amorphous In-Zn mixed oxide with a molar In-to-Zn ratio of 1:1, In atom (bonded to 6 O at 2.12 to 2.26 Å), pristine, quenched model 6; r2SCAN with semicore states (remark: such values missed their lab check, which had only other elements; a learned potential made the glass); C_Q (e²qQ/h) of ¹¹⁵In: -73 MHz
amorphous In-Zn mixed oxide with a molar In-to-Zn ratio of 2:1, In atom (bonded to 5 O; 3.47 Å from the defect) at two interstitial H from a split H2 (charge 0; as one H on metal and a hydroxyl; the metals nearest to either H are Zn at 1.6 Å, Zn at 1.7 Å, In at 2.6 Å, Zn at 2.6 Å and In at 2.6 Å); LAK on r2SCAN geometries (remark: such values missed their lab check, which had only other elements; a learned potential made the glass); C_Q (e²qQ/h) of ¹¹⁵In: -104 MHz
non-crystalline In–Ga–Zn oxide with [In]:[Ga]:[Zn] = 10:1:1, In atom (bonded to 6 O at 2.01 to 2.40 Å), pristine, quenched model 7; LAK on r2SCAN geometries (remark: such values missed their lab check, which had only other elements; a learned potential made the glass); C_Q (e²qQ/h) of ¹¹⁵In: 255 MHz
amorphous In-Ga mixed oxide with a molar In-to-Ga ratio of 1:5, In atom (bonded to 4 O at 2.02 to 2.08 Å), pristine, quenched model 8; r2SCAN with semicore states (remark: such values missed their lab check, which had only other elements; a learned potential made the glass); C_Q (e²qQ/h) of ¹¹⁵In: 252 MHz
amorphous In-Ga mixed oxide with a molar In-to-Ga ratio of 2:1, In atom (bonded to 5 O; 3.74 Å from the defect) at an O vacancy (charge +2; the missing O was bonded to 4 In; nearest metals In at 2.2 Å, In at 2.3 Å, In at 2.3 Å, In at 2.5 Å and In at 3.6 Å); LAK on r2SCAN geometries (remark: such values missed their lab check, which had only other elements; a learned potential made the glass); C_Q (e²qQ/h) of ¹¹⁵In: 124 MHz
non-crystalline In–Ga–Zn oxide with [In]:[Ga]:[Zn] = 5:1:6, In atom (bonded to 5 O at 2.03 to 2.48 Å), pristine, quenched model 7; LAK on r2SCAN geometries (remark: such values missed their lab check, which had only other elements; a learned potential made the glass); C_Q (e²qQ/h) of ¹¹⁵In: 301 MHz
non-crystalline In–Ga–Zn oxide with [In]:[Ga]:[Zn] = 2:1:3, In atom (bonded to 5 O; to 6 O without the defect; 2.34 Å from the defect) at an O vacancy (charge 0; the missing O was bonded to 3 In and 1 Zn; nearest metals Zn at 1.9 Å, In at 1.9 Å, In at 2.1 Å, In at 2.3 Å and Ga at 3.3 Å); LAK on r2SCAN geometries (remark: such values missed their lab check, which had only other elements; a learned potential made the glass; the sign means little, as η is near 1); C_Q (e²qQ/h) of ¹¹⁵In: -117 MHz
amorphous In-Ga mixed oxide with a molar In-to-Ga ratio of 3:1, In atom (bonded to 6 O; 3.17 Å from the defect) at interstitial H (charge +1; as a hydroxyl; nearest metals Ga at 2.4 Å, In at 2.6 Å, In at 2.7 Å, In at 2.9 Å and In at 3.1 Å); HSE06 on r2SCAN geometries (remark: such values missed their lab check, which had only other elements; a learned potential made the glass); C_Q (e²qQ/h) of ¹¹⁵In: 155 MHz